DFT results

PBE0-1/3 run on monoclinic HgZnMg2SSe3 (#6) (remark: doubtful: it includes the strain energy of another functional's geometry) finished: mixing energy relative to Mg3HgSSe3 and Zn3HgSSe3 in the Pm structure = -8.330 meV atom⁻¹